one bromine atom introduced into the amorphous W2N structure, averaged over cells, excluding ZPE by PBEsol on rescaled r2SCAN geometries (remark: not checked against measurements; the glass itself settled at a site, which makes this unsure; a most stable site has a host atom moved to another place, and a lower one may have been missed; a site's energy may be too low, if the glass itself settled; a learned potential made the glass) → absorption energy per atom at the most stable site relative to Br2 gas 0.67 eV
one fluorine atom introduced into the amorphous W2C structure, averaged over cells, excluding ZPE by RPBE on rescaled r2SCAN geometries (remark: not checked against measurements; the glass itself settled at a site, which makes this unsure; a most stable site has a host atom moved to another place, and a lower one may have been missed; the search's rougher settings may have chosen the wrong site or path; a learned potential made the glass) → absorption energy per atom at the most stable site relative to F2 gas -1.43 eV
an extra Cl atom in amorphous Ta4N, mean over cells, without zero-point energy by r2SCAN meta-GGA (remark: not checked against measurements; a most stable site has a host atom moved to another place, and a lower one may have been missed; a learned potential made the glass) → absorption energy per atom at the most stable site relative to Cl2 gas -0.53 eV
one bromine atom introduced into the amorphous WSi2 structure, averaged over cells, excluding ZPE by r2SCAN meta-GGA (remark: not checked against measurements; the glass itself settled at a site, which makes this unsure; a site's energy may be too low, if the glass itself settled; a most stable site has a host atom moved to another place, and a lower one may have been missed; a learned potential made the glass) → absorption energy per atom at the most stable site relative to Br2 gas 1.53 eV
an extra O atom in amorphous Ni60Nb40, in one cell, at the most stable site, with nearby atoms Ni 2.03, Nb 2.07, Nb 2.14, Nb 2.15, Nb 2.15 Å away, without zero-point energy by RPBE on rescaled r2SCAN geometries (remark: not checked against measurements; a learned potential made the glass) → absorption energy per atom at the most stable site relative to triplet-state O2 gas -2.70 eV
an extra Cl atom in amorphous Mo2C, in one cell, at the most stable site, with nearby atoms Mo 2.34, Mo 2.38, Mo 2.38, Mo 2.45, Mo 2.95 Å away, without zero-point energy by PBEsol on rescaled r2SCAN geometries (remark: not checked against measurements; the glass itself settled at a site, which makes this unsure; a site's energy may be too low, if the glass itself settled; a most stable site has a host atom moved to another place, and a lower one may have been missed; a learned potential made the glass) → absorption energy per atom at the most stable site relative to Cl2 gas 0.78 eV
one nitrogen atom introduced into the amorphous Al60Ti40 structure, averaged over cells, excluding ZPE by RPBE on rescaled r2SCAN geometries (remark: not checked against measurements; a learned potential made the glass) → absorption energy per atom at the most stable site relative to N2 gas -2.31 eV
one carbon atom introduced into the amorphous WN structure, averaged over cells, excluding ZPE by r2SCAN meta-GGA (remark: not checked against measurements; a most stable site has a host atom moved to another place, and a lower one may have been missed; a cell of the glass isn't fully settled; a learned potential made the glass) → solution energy at the most stable site per atom, relative to diamond 0.01 eV
one sulfur atom introduced into the amorphous Ta4N5 structure, in one cell, at the most stable site, with nearby atoms Ta 2.45, Ta 2.47, Ta 2.53, Ta 2.54, Ta 2.62, N 2.77 Å away, without zero-point energy by PBEsol on rescaled r2SCAN geometries (remark: not checked against measurements; a most stable site has a host atom moved to another place, and a lower one may have been missed; a learned potential made the glass) → absorption energy per atom at the most stable site relative to triplet-state S2 gas -2.87 eV
one oxygen atom introduced into the amorphous Ti47N33O20 structure, single cell, lowest-energy site, Ti neighbors at 1.94, 1.99 and 2.12 Å, no ZPE by r2SCAN meta-GGA (remark: not checked against measurements; the glass itself settled at a site, which makes this unsure; a cell of the glass isn't fully settled; a most stable site has a host atom moved to another place, and a lower one may have been missed; a learned potential made the glass) → absorption energy per atom at the most stable site relative to triplet-state O2 gas -4.65 eV
one bromine atom introduced into the amorphous Ta36Si14N50 structure, in one cell, at the most stable site, with nearby atoms Ta 2.60, Ta 2.65, Ta 2.75, N 2.82, Ta 2.91, N 2.92, N 2.93, N 2.99 Å away, without zero-point energy by PBEsol on rescaled r2SCAN geometries (remark: not checked against measurements; a most stable site has a host atom moved to another place, and a lower one may have been missed; a learned potential made the glass) → absorption energy per atom at the most stable site relative to Br2 gas -1.15 eV
one oxygen atom introduced into the amorphous Zr41Si11N48 structure, in one cell, at the most stable site, with nearby atoms Si 1.71, Zr 2.24, Zr 2.27, Zr 2.29 Å away, without zero-point energy by PBEsol on rescaled r2SCAN geometries (remark: not checked against measurements; the glass itself settled at a site, which makes this unsure; a most stable site has a host atom moved to another place, and a lower one may have been missed; a learned potential made the glass) → absorption energy per atom at the most stable site relative to triplet-state O2 gas -4.94 eV